When AsB4P2Sb (No. 160) is calculated with OFR2, the CBM effective mass is 0.33 m0.
We ran PBEsol+SOC on Bi2CdEu2 (No. 36) and found that its density of states within about 0.2 eV of the Fermi energy is 1.480 states/eV per atom, its largest single-site spin moment (m_max) is 6.596 Bohr magnetons and its max. abs. orbital moment on a single atom is 0.224 Bohr magnetons.
When BiF2Sr2 (No. 139) is calculated with r2SCAN meta-GGA, the unit cell dimension a is 4.068 Å, the lattice constant c is 14.38 Å, the density ρ is 5.891 g/cc and the average nearest-neighbor distance is 2.701 Å.
When Nb2Pb (I4/mmm) is calculated with HSE06 hybrid DFT, the stiffness matrix element C13 is 106.6 GPa, the stiffness matrix element C33 is 254.5 GPa, the stiffness matrix element C44 is 89.71 GPa, the Poisson's ratio (Voigt–Reuss–Hill average) is 0.275, the polycrystalline longitudinal sound velocity is 4.918 km s⁻¹ and the polycrystalline transverse sound velocity is 2.739 km s⁻¹.
We ran PET-MAD-S 1.6 (machine-learned potential) on Cd2H8PdPt (No. 12) (remark: without LO-TO splitting) and found that its ω_max(Γ) is 2145 1/cm.
We ran r2SCAN meta-GGA on In2BiSb (P-4m2) (remark: doubtful: two programs disagree under PBEsol) and found that its average κL at 300 K is 6.345 W/(m K), its phonon thermal conductivity perpendicular to the c-axis at 300 K is 6.429 W/(m K) and its average κL at 300 K (isotopically pure) is 6.354 W/(m K).
We ran PET-OMAD-S (machine-learned potential) on Cu2GaZr (No. 225) and found that its stiffness matrix element C44 is 38.12 GPa, its Poisson's ratio (Voigt–Reuss–Hill average) is 0.406, its polycrystalline longitudinal sound velocity is 4.435 km s⁻¹, its polycrystalline transverse sound velocity is 1.767 km s⁻¹ and its θD from the mean sound velocity is 244.3 K.
When AgIn (No. 2) is calculated with DFT (PBEsol) (remark: doubtful), the mean Fermi speed is 9.616 10⁵ m/s.
We ran r2SCAN+rVV10 on NSc2 (No. 164) and found that its cell volume per atom is 16.2 Å3/atom.
When GdGeO (No. 12) (at the lattice parameters of GdSiO) is calculated with DFT (PBEsol), the net spin moment is 0.00 Bohr magnetons per atom.
When YGe3 (Cmcm) (+0.8% biaxial strain in the (010) plane) is calculated with AM05, the theoretical energy band gap is 0.00 eV.
We ran r2SCAN meta-GGA on Cu2Mg3 (No. 164) and found that its density ρ is 3.692 g/cc, its average nearest-neighbor distance is 2.600 Å, its unit cell dimension a is 4.408 Å, its lattice constant c is 5.346 Å and its mean distance between the copper site and the 11 closest atoms is 2.766 Å.